First-principles data

Crystal, Space group, Functional, Remark, mh* (harmonic average over directions) [m0]
Na₂H₂OS, "Pm, No. 6", DFT (PBE), doubtful, 1.281